Crystal	Space group	Functional	Result
ZrNiGa	P6̄2m	r2SCAN, from the Fermi surface	average plasma frequency 2.86 eV
LiLaO(OH)₂	Fmmm	HSE06	calculated band gap 4.61 eV
BaI2	Fm-3m	DD-r2SCANH with spin-orbit coupling	calculated band gap 5.49 eV
NaAg₂Ca₃O₆	Cm	the learned potential PET-MAD, at its own relaxed structure and not DFT's	volume V after geometry optimisation with a machine-learned force field 13.52 Å³ per atom; ML-potential energy of formation for structures optimised with the same potential -1.880 eV atom⁻¹; formation energy with respect to competing phases, with relaxations and energies from the same ML interatomic potential 49 meV per atom
KNO₂F(NO₃)	Amm2	HSE06	calculated band gap 3.91 eV
Hf2ZrSnN	Cmcm	PBEsol, at 300 K with vibrations	finite-temperature volume V at room temperature (DFT-PBEsol, vibrations included) 17.57 Å³ per atom
YThAs2	R-3m	phonons alone in r2SCAN, at 300 K	electron mean free path λ at room temperature (r2SCAN) 10.5 nm
Cs₃Mn₂GeCl₉	R3m	r2SCAN+rVV10	maximum local magnetic moment 4.41 Bohr magnetons; spontaneous magnetization 0.00 T; energetic preference for ferromagnetism over the lowest-lying alternative ordering -19 meV per magnetic atom